Computed values

## La3AlO6 (Cmc2_1)
r²SCAN results
lattice thermal conductivity in its best direction at 300 K by the Boltzmann equation in r2SCAN: 4.10 W/(m K)